{"compound": "Ti6IrZn", "space_group": "Pm-3", "method": "r2SCAN", "density of states at the Fermi level with spin-orbit coupling [per eV per atom]": 0.75, "binding energy per atom relative to free atoms (SOC included) [eV per atom]": 4.83}
{"compound": "Fr4CrTe4", "space_group": "I-42m", "method": "r2SCAN+rVV10 shifted to the HSE06 gap", "long-wavelength index of refraction": 2.35, "optical dielectric constant": 5.54, "index of refraction at 589 nm": 2.20, "static electronic birefringence": 0.016, "birefringence at 589 nm": 0.058, "E_onset (direct absorption, α = 1/μm) [eV]": 1.29}
{"compound": "Ag2PdLa6", "space_group": "Amm2", "method": "r2SCAN", "net magnetic moment μ [μB per atom]": 0.2}
{"compound": "Al3Pt4Hf", "space_group": "R-3m", "method": "r2SCAN", "formation enthalpy [eV per atom]": -1.1}
{"compound": "SrSc2Pt2", "space_group": "I4/mmm", "method": "r2SCAN", "DOS at the Fermi level [per eV per atom]": 0.56}
{"compound": "BeNaB3O6", "space_group": "Pna2_1", "method": "HSE06", "calculated direct band gap [eV]": 7.20, "calculated energy gap including spin-orbit interaction [eV]": 7.18}
{"compound": "CoInCl6", "space_group": "C2", "method": "r2SCAN+U+rVV10", "conduction-band effective mass at 8° from [101] [m₀]": 2.0, "electron m* (∥ b) [m₀]": 5.8, "conduction-band effective mass at 7° from [10−1] [m₀]": 18}
{"compound": "FeY2", "space_group": "I4/mmm", "method": "r2SCAN+rVV10", "net magnetic moment μ [μB per atom]": 0.0}